Computed values

| Crystal | Space group | Functional | ΔE(f → empty bands) in the Hubbard-I limit [eV] |
|---|---|---|---|
| tetragonal KYbMg2O4 | P4/mmm, No. 123 | DFT-PBEsol | 6.7 |
| monoclinic Eu2SiSe4 | P21, No. 4 | DFT-PBEsol | 2.2 |
| tetragonal SmBiS | P4/nmm, No. 129 | DFT-PBEsol | 6.1 |
| orthorhombic YbNiSn | Pnma, No. 62 | DFT-PBEsol | 6.0 |
| SmAu2Ge2 | I4/mmm | DFT-PBEsol | 6.3 |
| orthorhombic YbSbO4 | Cmmm, No. 65 | DFT-PBEsol | 6.4 |
| tetragonal Li5Nd3C2 | P4/mmm, No. 123 | DFT-PBEsol | 4.8 |
| LaEuO2S | P3m1 | DFT-PBEsol | 8.0 |